DFT results

HSEsol predicts that a (001)-oriented slab of ordered PtGe0.5Si0.5 (about 11 Å thick (on the ordered crystal's own axes), with Pb for the outermost Si) (remark: doubtful: this k-mesh is coarse for a metal) has a work function Φ of 4.01 eV. When NiSi (Pnma) is measured, the work function is 4.84 eV. GGA-PBEsol predicts that a (010) slab of NiSi (nickel monosilicide) (Pmmn) (6.6 Å film) has a work function Φ of 4.87 eV. r2SCAN meta-GGA gives a (0001) slab of Mn3Sn (P63/mmc) (8.5 Å film) (remark: doubtful) a work function Φ of 4.28 eV. GGA-PBE predicts that the (110) surface of Co2GaSn (P4/mmm) (4.3 Å film) has a work function Φ of 4.51 eV. GGA-PBE gives a (100) slab of CuSn4AuBi4 (C2) (13.2 Å film) a work function Φ of 4.08 eV. When YB4 (phase not stated) is measured, the work function is 3.2 eV (1530 to 1890 K, Richardson value, powder cathode on Ta after conditioning, thermionic emission). r2SCAN meta-GGA predicts that a (100) slab of YB4 (yttrium tetraboride) (P4/mbm) (3.5 Å film) has a work function Φ of 3.53 eV. GGA-PBE gives a (11-20) slab of eta-Hf3N2 (R-3m) (11.3 Å film) a work function Φ of 3.21 eV. r2SCAN meta-GGA predicts that a (110) slab of FeAl (iron monoaluminide) (Pm-3m) (6.1 Å film) (remark: doubtful) has a work function Φ of 4.60 eV. r2SCAN meta-GGA gives a (100) slab of ordered W0.25Mo0.75C (Imm2) (5.8 Å film) a work function Φ of 4.37 eV. In experiments on CrSi2 (C40, P6222), the work function is 3.9 eV. r2SCAN meta-GGA predicts that the (0001) surface of C40 CrSi2 (P6222) (6.3 Å film) has a work function Φ of 4.19 eV. DFT-LDA gives a (110) slab of ordered Ta0.25Nb0.75 (Fm-3m) (6.9 Å film) a work function Φ of 5.18 eV. GGA-PBEsol predicts that a (001) slab of PdNiSi2 (P21/m) (17.5 Å film) has a work function Φ of 4.65 eV. GGA-PBEsol gives a (110) slab of full-Heusler FeCo2Ge (4.0 Å film) a work function Φ of 4.74 eV. PBE+D3(BJ) predicts that a sheet of CuAl2S4 (R3m) (1 layer) (remark: doubtful) has a work function Φ of 6.57 eV. GGA-PBEsol gives a (11-20)-oriented slab of ordered Sc0.5In0.5N (about 8 Å thick ({110} on the underlying cubic axes), with Sb for the outermost N) a work function Φ of 4.19 eV. DFT-LDA predicts that a (010) slab of YSc2N3 (Immm) (6.9 Å film) has a work function Φ of 3.66 eV. GGA-PBE predicts that the (100) surface of NiPt (C2/m) (17.4 Å film) has a work function Φ of 5.39 eV. r2SCAN meta-GGA gives a (110) slab of B1 scandium monosulfide (5.5 Å film) a work function Φ of 2.74 eV. GGA-PBEsol gives a (001) slab of CrB-type nickel monoboride (7.4 Å film) a work function Φ of 5.27 eV. GGA-PBEsol gives a (100) slab of ordered FeSe0.5Te0.5 (Pmmn) (3.9 Å film) a work function Φ of 4.49 eV. r2SCAN meta-GGA predicts that the (11-20) surface of TiBi2AlO6 (R-3) (8.3 Å film) has a work function Φ of 4.18 eV. AM05 gives the (010) surface of Hf2TaNbC4 (C2/m) (6.4 Å film) a work function Φ of 3.41 eV. r2SCAN+rVV10 predicts that a (010) slab of Ni3Sn3Bi (Cm) (8.2 Å film) has a work function Φ of 4.56 eV. PBE+D3(BJ) predicts that a nanosheet of NbSnS2Se2 (Cm) (1 layer) (remark: doubtful) has a work function Φ of 5.32 eV. r2SCAN meta-GGA predicts that a nanosheet of HfTe2 (hafnium ditelluride) (P-3m1) (3 layers) has a work function Φ of 4.86 eV. GGA-PBE predicts that a (100)-oriented slab of Mn2AlSb (about 10 Å thick (on the ordered crystal's own axes), with Bi for the outermost Sb) has a work function Φ of 4.03 eV. GGA-PBE gives the (100) surface of ZrTiN (Pmn21) (6.3 Å film) a work function Φ of 3.03 eV. r2SCAN meta-GGA gives a (100) slab of PdNiGe2 (Pmn21) (5.2 Å film) a work function Φ of 4.46 eV. GGA-PBE predicts that a (111) slab of HgAg3 (Pm-3m) (7.1 Å film) has a work function Φ of 4.37 eV. GGA-PBE gives the (001) surface of WGeSi (C2/m) (6.0 Å film) a work function Φ of 4.66 eV. GGA-PBEsol predicts that a nanosheet of NbMoSe4 has a work function Φ of 5.51 eV. r2SCAN meta-GGA gives a (110) slab of NiCu3 (Pmmm) (6.2 Å film) a work function Φ of 4.86 eV.